According to AM05, Sr2SnGeP4 (I-4) has a directional harmonic mean hole mass ⟨1/m_h*⟩⁻¹ of 0.297 m_e.